Computed values

compound	system	theory	remark	solute-induced change in the work of separation per solute atom in the Rice-Wang model, lowest-energy site on either fracture surface (negative = embrittling) [eV]
Si at the Σ9 (114)[1-10] symmetric tilt grain boundary in fcc Rh	one solute atom per 1.23 nm²	RPBE	only its sign in r2SCAN was checked against measurements; the fracture surfaces are metastable	-0.41